Task: estimate the r2SCAN result for the (100) surface of Zr3Ga2 (P4/mbm) (ending in half a plane of Zr over Ga).
Answer: scalar surface stress ½ Tr f (positive if tensile) 1.0 N/m

Q: What does HSE06 give for an In atom occupying a Zn lattice site adjacent to a vacancy on the Se sublattice in ZnSe (zinc(II) selenide)?
A: The metastable (0/-) CTL above the VBM is 1.93 eV and the metastable (0/-) CTL below the CBM is 0.48 eV.

Task: estimate the r2SCAN result for a neutral vacancy on the Au sublattice in intermetallic ScAu2 (I4/mmm) (Au-rich regime).
Answer: E_f (unrelaxed) 1.76 eV and total magnetic moment change ΔM 0.0 Bohr magnetons

Q: What does r²SCAN with HSE06 band edges give for an Al atom occupying a Zr lattice site in lead zirconium titanium oxide (Pb3ZrTi2O9) (Cm) (in the growth regime where the defect forms most readily) (remark: further charges may be stable)?
A: The ΔEf(q = +1) with the Fermi energy at the VBM is 1.45 eV, the ΔEf(q = 0) with the Fermi energy at the VBM is 1.58 eV and the ΔEf(q = -1) with the Fermi energy at the VBM is 1.79 eV.

Q: What does r²SCAN+rVV10 with HSE06 band edges give for a F atom occupying an O lattice site in V2O3(SeO3)2 (P2_1/c) (4e site (0.06, 0.54, 0.84)) (remark: further charges may be stable)?
A: The 300 K emission peak width (FWHM) for capture of a VBM hole by the 0 charge state is 0.58 eV.

Q: What does r2SCAN give for the (001) face of Sr3Ti2O5F4 (I4/mmm) (outermost layer F, subsurface Sr, from the bulk band edges)?
A: The VBM depth below vacuum is 5.69 eV.

Task: estimate the r2SCAN result for the (001) face of yttrium platinum antimonide (Y5Pt2Sb) (I4/mcm) (outermost layer 2 Y, subsurface YPt2).
Answer: electron work function 2.99 eV

Task: estimate the r²SCAN with HSE06 band edges result for an O atom occupying a S lattice site in GeS2 (germanium(IV) sulfide) (I-42d) (in the growth regime where the defect forms most readily) (remark: further charges may be stable).
Answer: ΔEf(q = +1) with the Fermi energy at the VBM 0.33 eV and ΔEf(q = 0) with the Fermi energy at the VBM 0.45 eV

Q: What does r2SCAN give for the (011) face of barium strontium molybdenum oxide (Ba3SrMo4O16) (P1) (outermost layer 2 O, subsurface 2 O and BaSrMo2, from the bulk band edges)?
A: The VBM depth below vacuum is 7.47 eV.

Q: What does r²SCAN with HSE06 band edges give for a vacancy on the Si sublattice in K2Ca6Si4O15 (P2/c) (at (x, y, z) = (0.22, 0.21, 0.24), Wyckoff 4g)?
A: The full width at half maximum of the emission band at 300 K for electron capture at charge -3 is 0.70 eV.

Task: estimate the r²SCAN with HSE06 band edges result for a vacancy on the O sublattice in Ge3SiO8 (P3_221) (6c site (0.19, 0.55, 0.92)) (remark: further charges may be stable).
Answer: (2+/0) CTL above the VBM 2.15 eV, (2+/0) CTL below the CBM 3.70 eV, (0/-) CTL above the VBM 5.42 eV and (0/-) CTL below the CBM 0.43 eV

Task: estimate the r2SCAN result for the (100) surface of pyrochlore Bi2Sn2O7 (Fd-3m) (ending in half a plane of Bi2Sn2 over O, from the bulk band edges).
Answer: VBM depth below vacuum 5.55 eV

Q: What does r2SCAN give for a Cu atom occupying a Zn lattice site adjacent to a Na atom occupying a Zn lattice site in ZnO (zinc(II) oxide) (remark: a level of Na_Zn may be missing)?
A: The pair binding energy (Cu(Zn)• + Na(Zn)′ ⇌ (Cu(Zn)–Na(Zn))×, > 0 is attractive) is 0.53 eV and the pair binding energy (Cu(Zn)× + Na(Zn)′ ⇌ (Cu(Zn)–Na(Zn))′, > 0 is attractive) is 0.16 eV.

Q: What does HSE06 give for antisite Ga on the Hg sublattice in HgGa4As4Se (R3m)?
A: The (+/0) CTL above the VBM is 0.98 eV and the (+/0) CTL below the CBM is 0.00 eV.

Task: estimate the r²SCAN with HSE06 band edges result for a Li atom occupying a Sr lattice site in SrSnSi3O9 (P-6c2) (remark: further charges may be stable).
Answer: number of unpaired electrons per defect of charge 0 1 and number of unpaired electrons per defect of charge -1 0.00

Q: What does r2SCAN give for the (111) face of intermetallic Ce3Ga (Pm-3m) (outermost layer Ce3Ga, subsurface Ce3Ga)?
A: The electron work function is 3.15 eV.

Task: estimate the r2SCAN result for the (110) surface of WO3 (Pbcn) (ending in WO0.5 (out of WO) over 0.5 O (out of WO) and 2 O, from the bulk band edges).
Answer: VBM depth below vacuum 8.58 eV

Task: estimate the r²SCAN+rVV10 with HSE06 band edges result for a F atom occupying a S lattice site in Cu2MgSiTe3S (Cm).
Answer: E_ZPL (hole capture, initial charge 0) 1.27 eV, reorganization energy for hole capture by the q = 0 defect 0.66 eV, mean phonon energy Eph for capture of a hole by the 0 charge state 20 meV, lower-bound Huang-Rhys factor for capture of a hole by the defect with charge 0 32.4, classical activation energy for non-radiative capture of a hole by the defect with charge 0 0.14 eV and emission peak energy for radiative hole capture in charge state 0 0.61 eV

Q: What does r²SCAN with HSE06 band edges give for Ni on Sn's site in rutile SnO2 (P42/mnm)?
A: The E_ZPL (hole capture, initial charge -1) is 1.98 eV, the reorganization energy for hole capture by the q = -1 defect is 0.66 eV, the mean phonon energy Eph for capture of a hole by the -1 charge state is 64 meV, the lower-bound Huang-Rhys factor for capture of a hole by the defect with charge -1 is 10.3, the classical activation energy for non-radiative capture of a hole by the defect with charge -1 is 0.67 eV and the emission peak energy for radiative hole capture in charge state -1 is 1.33 eV.

Task: estimate the r²SCAN+rVV10 with HSE06 band edges result for a C atom occupying an O lattice site in CuAsO4 (C2/m) (Wyckoff 4i, x = 0.44, y = 0, z = 0.14, at equilibrium with the decomposition phases) (remark: further charges may be stable).
Answer: defect formation energy at mid-gap 5.71 eV

Task: estimate the HSE06 result for an O atom occupying a F lattice site in BaSb2F12 (barium hexafluoroantimonate) (P-1) (2i site at (0.13, 0.46, 0.85)) (remark: further charges may be stable).
Answer: (3+/2+) CTL above the VBM 1.05 eV, (3+/2+) CTL below the CBM 6.33 eV, (2+/+) CTL above the VBM 1.13 eV, (2+/+) CTL below the CBM 6.25 eV, (+/0) CTL above the VBM 1.63 eV and (+/0) CTL below the CBM 5.76 eV

Task: estimate the r²SCAN+rVV10 with HSE06 band edges result for a vacancy on the Pd sublattice in PdGeSeS2 (C2/m) (remark: further charges may be stable).
Answer: (-/2-) CTL above the VBM 1.49 eV and (-/2-) CTL below the CBM 0.55 eV

Task: estimate the r²SCAN+rVV10 with HSE06 band edges result for a vacancy on the P sublattice in In4AsP3 (Amm2) (Wyckoff position 4d (0, 0.25, 0.62), growth conditions most favorable for the defect) (remark: further charges may be stable).
Answer: ΔEf(q = -3) with the Fermi energy at the VBM 5.93 eV

Q: What does r²SCAN+U give for the (010) face of yttrium cobalt oxide (Y5Co2O12) (P1) (outermost layer 2 Y, subsurface 4 O)?
A: The m_loc of the uppermost Co sites is 0.87 Bohr magnetons.

Task: estimate the r2SCAN result for a random alloy of Zn0.933Ca0.067Se (F-43m).
Answer: volume per atom 23.4 Å^3/atom

Task: estimate the r2SCAN result for the (10-10) surface of TaN (P-62m) (ending in half a plane of TaN over Ta).
Answer: electron work function 4.35 eV
In the lab, TaN (phase not stated) shows a work function of 4.3 eV (film, approximate, gate metal).

Task: estimate the HSE06 result for F on O's site in L-SbOF (Pnma).
Answer: (+/0) CTL above the VBM 3.06 eV, (+/0) CTL below the CBM 1.13 eV, (0/-) CTL above the VBM 3.07 eV and (0/-) CTL below the CBM 1.12 eV

Task: estimate the r²SCAN+rVV10 with HSE06 band edges result for Li on Mg's site in Mg3CdTe4 (P-4m2) (site 2f at 0.5 0.5 0.25) (remark: further charges may be stable).
Answer: number of unpaired electrons per defect of charge 0 1 and number of unpaired electrons per defect of charge -1 0.00

Task: estimate the r2SCAN result for the (10-14) face of magnesium palladium oxide (MgPdO3) (R3c) (outermost layer O, subsurface Mg, from the bulk band edges).
Answer: VBM depth below vacuum 5.95 eV

Task: estimate the r2SCAN result for lithium tantalum niobium oxide (Li2TaNbO6) (R3).
Answer: E_hull 2 meV/atom, atomisation energy per atom 6.33 eV/atom, D_calc 6.05 g/cm³ and ΔHf (incl. SOC) -2.868 eV/atom

Task: estimate the DD-RSH-CAM result for a vacancy on the O sublattice in monoclinic hafnia (4e site (0.43, 0.17, 0.66)) (remark: further charges may be stable).
Answer: E_ZPL (hole capture, initial charge +1) 4.38 eV, reorganization energy for hole capture by the q = +1 defect 1.26 eV, mean phonon energy Eph for capture of a hole by the +1 charge state 50 meV, lower-bound Huang-Rhys factor for capture of a hole by the defect with charge +1 25.3, classical activation energy for non-radiative capture of a hole by the defect with charge +1 1.95 eV and emission peak energy for radiative hole capture in charge state +1 3.13 eV

Task: estimate the HSE06 result for PbTe (lead(II) telluride) (Cmcm).
Answer: calculated 1L band gap 1.67 eV